## HfO2 with a GaRu metal gate
r²SCAN results
remark: a learned potential made the glass; this method failed a lab check: effective work function on HfO₂
effective work function: 3.96 eV

## SiGe(110) deposited on Ca3WO6(001), fit 2
r2SCAN+rVV10 with HSE06 band edges results
barrier height for holes going from SiGe to Ca3WO6: 3.84 eV
barrier height for electrons going from Ca3WO6 to SiGe: 0.224 eV

## Ba2Bi2O5(100) with a SrCO3(001) overlayer
r2SCAN+rVV10 results
work of separation per unit area: 0.446 J m⁻²
minimum interfacial distance: 2.40 Å
interface dipole (ID): -0.368 eV

## BaZnF4(010) deposited on KZnF3(110)
r2SCAN+rVV10 with HSE06 band edges results
barrier height for holes going from BaZnF4 to KZnF3: -0.319 eV
barrier height for electrons going from KZnF3 to BaZnF4: 0.470 eV

## Ni2Si(100) with a Na(110) overlayer, fit 2
r2SCAN+rVV10 results
work of separation per unit area: 1.75 J m⁻²
minimum interfacial distance: 2.91 Å
ΔΦ (Na relative to Ni2Si): -1.74 eV

## Rb2PtS2(001) deposited on Ar(100)
r2SCAN+rVV10 with HSE06 band edges results
barrier height for holes going from Rb2PtS2 to Ar: 8.47 eV
barrier height for electrons going from Ar to Rb2PtS2: 0.469 eV

## NbSn2 in Fddd, no. 70
r2SCAN+rVV10 results
r2SCAN+rVV10 work of adhesion to MgO(001): 0.57 J m⁻²

## Cu2ZnSiS4(010) with a KCl(100) overlayer
r2SCAN+rVV10 results
work of separation per unit area: 0.263 J m⁻²
minimum interfacial distance: 2.40 Å
interface dipole (ID): -0.881 eV